DFT results

crystal & system & functional & smallest interatomic distance between non-bonded adsorbate F and surface Ru atoms [Å] \\
\hline
SiMe3F adsorbed on Ru(0001), with a full layer of H in fcc hollows & coverage 0.99 per nm², intact & r2SCAN+rVV10 & 3.26 \\